Cu₃Co₃Te₂O₁₆ (P1, no. 1)
functional: r2SCAN+U
elastic stiffness constant C24: 8.5 GPa
elastic stiffness constant C25: 0.6 GPa
elastic stiffness constant C26: -0.6 GPa
elastic stiffness constant C34: 6.9 GPa
elastic stiffness constant C35: -1.4 GPa
elastic stiffness constant C36: -1.3 GPa

Ba₂TiSe₃S (Immm, no. 71)
functional: r2SCAN+rVV10
mean atomic volume: 27.6 Å^3/atom

Cs2LiAuCl6 (I4/mmm)
functional: r2SCAN+rVV10
electric field gradient (EFG) Vzz at cesium nuclei: 2.81 ×10²¹ V/m²
EFG asymmetry parameter η at the Cs site: 0.00
Cs quadrupolar coupling constant CQ (absolute value): 0.233 MHz
frequency of the uppermost Cs NQR line: 0.050 MHz
electric field gradient (EFG) Vzz at lithium nuclei: -0.33 ×10²¹ V/m²
EFG asymmetry parameter η at the Li site: 0.00

Ba₂Ni₄Ga₃Ge (P-4m2, no. 115)
functional: r2SCAN meta-GGA
dNN(Ni–Ga): 2.37 angstrom
dNN(Ni–Ge): 2.39 angstrom
dNN(Ba–Ni): 3.44 angstrom

SrAg2F6 (Cmcm)
functional: r2SCAN meta-GGA
4d orbital population per Ag atom (occupied states): 9.3
VBM-referenced center of mass of the occupied Ag 4d partial DOS: -2.30 eV
2p orbital population per F atom (occupied states): 5.7
VBM-referenced center of mass of the occupied F 2p partial DOS: -2.86 eV

Tl₃ScPu₂Te₆ (C2/m, no. 12)
functional: r2SCAN+rVV10
net magnetization: 0.00 Bohr magnetons per atom

HfNbGe₂Sb₂ (P4mm, no. 99)
functional: r2SCAN meta-GGA
L* value: 77
colour parameter a*: -1
b* coordinate in CIELAB colour space: -3
CIELAB chroma: 3

Tl₃U₂PuTe₆ (C2/m, no. 12)
functional: r2SCAN+rVV10
maximum sphere-projected spin moment: 5.11 Bohr magnetons

C₇H₁₀O₅ (P1, no. 1)
functional: HSE06 hybrid DFT
calculated Eg: 6.63 eV

Dy₄B₆O₁₅ (C2/c, no. 15)
functional: r2SCAN meta-GGA
5d orbital population per Dy atom (occupied states): 1.1
VBM-referenced center of mass of the occupied Dy 5d partial DOS: -2.73 eV
2p orbital population per B atom (occupied states): 1.0
VBM-referenced center of mass of the occupied B 2p partial DOS: -5.20 eV
2p orbital population per O atom (occupied states): 4.9
VBM-referenced center of mass of the occupied O 2p partial DOS: -2.71 eV

Na₂Fe(CO₃)(PO₄) (P2₁/m, no. 11)
functional: r2SCAN+U
maximum sphere-projected spin moment: 4.00 Bohr magnetons

GeSe (I4/m, no. 87)
functional: r2SCAN+rVV10
hole effective mass in the ab plane: 0.68 m_e
c-axis hole mass mh,c: 3.2 m_e

C₇H₆O₅ (P2₁/c, no. 14)
functional: r2SCAN+rVV10
dNN(H–O): 0.97 angstrom
dNN(C–H): 1.08 angstrom
dNN(C–O): 1.25 angstrom
C–C nearest-neighbor distance: 1.38 angstrom

V5Fe6Ni (Immm)
functional: r2SCAN meta-GGA
formation energy from the elements: -0.04 eV per atom

CoAlSi (P2₁/m, no. 11)
functional: r2SCAN meta-GGA
absorptive part of the interband relative permittivity at 3 eV: 13
absorptive part of the interband relative permittivity at 5 eV: 12

SrAl₂P₂ (P6₃/mmc, no. 194)
functional: HSE06 hybrid DFT
calculated Eg: 0.68 eV

Y5Cu (C2/m)
functional: r2SCAN meta-GGA
mean Y Bader volume: 28.0 Å^3
mean Cu Bader volume: 31.6 Å^3

KNa2RhH6 (P-3m1)
functional: r2SCAN meta-GGA
ΔE(VB1–VB2): 0.00 eV

Ce₂ON (R-3m, no. 166)
functional: r2SCAN meta-GGA
net magnetization: 0.00 Bohr magnetons per atom

rock-salt HfN (Fm-3m, no. 225)
functional: r2SCAN meta-GGA
reflectivity for light of wavelength 450 nm: 86 %
reflectivity for light of wavelength 550 nm: 94 %
reflectivity for light of wavelength 633 nm: 96 %
reflectivity for light of wavelength 650 nm: 96 %

Y₂NbIr₃ (P6₃/mmc, no. 194)
functional: r2SCAN meta-GGA
remark: metallic, and in good metals electrons carry most of the heat
bulk-to-shear modulus ratio: 2.77
P-wave velocity VP: 4.67 km s⁻¹
transverse wave speed cT: 2.31 km s⁻¹
Debye sound velocity vD: 2.59 km s⁻¹
Debye temperature θD: 290 K
minimum lattice thermal conductivity κ_min: 0.73 W/(m K)

CsNa₂PS₄ (I-42m, no. 121)
functional: r2SCAN+rVV10
dNN(P–S): 2.05 angstrom
dNN(Na–S): 2.80 angstrom
dNN(Cs–S): 3.49 angstrom

Co₃Si (Fm-3m, no. 225)
functional: r2SCAN + SOC
magnetic polarization J (spin only): 1.16 T

MnSiPO (Pmc2₁, no. 26)
functional: r2SCAN meta-GGA
E_above_hull: 342 meV per atom
cohesive energy (E_coh): 4.60 eV per atom
density ρ: 3.29 g/cc